compound & symmetry & case & method & remark & ν at 50% cumulative κ$_L$ [THz] & Λ$_{ph}$ at 50% cumulative κ$_{ph}$ [nm] \\
\hline
4H-silicon carbide & No. 186 & Al replacing C, 4H polytype, hexagonal C site, charge state +1, 2 unpaired electrons, free-carrier scattering neglected, defect concentration 1×10²⁰ cm⁻³, T = 300 K, RTA & r2SCAN + T-matrix and Boltzmann transport & this method missed its lab check on dopants that give free carriers; the defect's scattering is probably a little low; leaves out scattering by the defect's spin or reorientation & 2.4 & 2400 \\
gallium(III) phosphide (GaP) & - & interstitial Cu, BTE-RTA, T = 300 K, q = +1, n$_{def}$ = 1e20 cm⁻³, carrier-phonon scattering not included & PBEsol (partly with r2SCAN force constants) + T-matrix and Boltzmann transport & the same calculation in r2SCAN missed its lab check on dopants that give free carriers; the defect's scattering is probably a little low; may not be converged in the phonon mesh & 1.3 & 450 \\
β-gallia & No. 12 & Cr replacing Ga, octahedral Ga site, neutral, 3 unpaired electrons, 1e20 defects/cm³, 300 K, relaxation-time approximation & PBEsol (partly with r2SCAN force constants) + T-matrix and Boltzmann transport & the same calculation in r2SCAN missed its lab check; leaves out scattering by the defect's spin or reorientation & 2.2 & 75 \\
zincblende Ge$_{0.5}$Si$_{0.5}$ & - & Al replacing Si, ordered structure, -1 charge state, defect concentration 1×10²⁰ cm⁻³, 300 K, RTA, electron-phonon scattering neglected & PBEsol (partly with r2SCAN force constants) + T-matrix and Boltzmann transport & the same calculation in r2SCAN missed its lab check on dopants that give free carriers; the change in the bonds probably reaches beyond the atoms calculated; the real, disordered material conducts heat much less well & 1.7 & 920 \\
aluminum nitride (AlN) & - & Sc replacing Al, BTE-RTA at 300 K, neutral defect density of 1e20 cm^-3 & PBEsol (partly with r2SCAN force constants) + T-matrix and Boltzmann transport & the same calculation in r2SCAN missed its lab check & 3.8 & 300 \\
cubic boron nitride & - & Na replacing B, charge state +1, 3 unpaired electrons, free-carrier scattering neglected, defect concentration 1 × 10²⁰ cm⁻³, T = 300 K, RTA & PBEsol (partly with r2SCAN force constants) + T-matrix and Boltzmann transport & the same calculation in r2SCAN missed its lab check on dopants that give free carriers; the defect's scattering is probably a little low; leaves out scattering by the defect's spin or reorientation; from a small supercell, whose images affect the defect strongly & 11 & 110 \\
silicon (Si) & - & interstitial Cl, BTE-RTA, T = 300 K, q = +1, n$_{def}$ = 1e20 cm⁻³, carrier-phonon scattering not included & PBEsol (partly with r2SCAN force constants) + T-matrix and Boltzmann transport & the same calculation in r2SCAN missed its lab check on dopants that give free carriers; from a small supercell, whose images affect the defect strongly; rough, as an atom is too loosely held to be harmonic & 1.7 & 1100 \\
alpha-Al2O3 & R-3c & Si on O's site, charge +4, Si relaxed off the site, like an interstitial beside a vacancy, no free-carrier scattering, 1e20 defects/cm³, 300 K, relaxation-time approximation & r2SCAN + T-matrix and Boltzmann transport & this method missed its lab check on dopants that give free carriers; the defect's scattering is probably a little low & 3.6 & 53 \\